DFT results

ZrHfSi2O8 (space group C2/m) by DFT-PBE (remark: doubtful: it includes the strain energy of another functional's geometry) => formation energy -2.9 eV per atom
Zn3HgTe4 (space group Amm2), Imm2 order by PW91 (remark: doubtful: it includes the strain energy of another functional's geometry) => energy relative to the P-43m order 4.264 meV/atom
VPdGe (space group P4/nmm) by DFT (LDA) (remark: doubtful: it includes the strain energy of another functional's geometry) => formation energy -0.3 eV per atom
CoF3 (space group R-3c), +3.6% [11-20]/[0001] shear strain by DFT-PBE => mean distance to the nearest neighbour 1.888 Å, shortest distance from Co to its first shell of neighbours 1.877 Å, longest distance from Co to its first shell of neighbours 1.911 Å
Ta4Fe5NaO18 (space group Cm) by DFT (r2SCAN) => net magnetic moment 0.2 μB per atom
Ge3Si3N8 (space group R3) by DFT-PBE => shear modulus (Hill average) 122.1 GPa, Young's modulus (Hill average) 308.7 GPa, elastic constant C11 410.7 GPa, elastic constant C12 133.5 GPa, elastic constant C13 104.9 GPa
HgZnSeTe (space group P3m1) by SevenNet-0 (machine-learned potential) => formation energy -0.4 eV per atom
cubic BP by hybrid DFT (HSE06) => theoretical band gap 2.0 eV [observed: band gap 2.0 eV (298 K)]